Task: estimate the PBEsol result for MoCrO6 in P4/mmm (same cell size and shape as WMoO6).
Answer: mean distance to the nearest neighbour 1.881 Å and mean distance from the Cr site to its 6 nearest neighbours 1.883 Å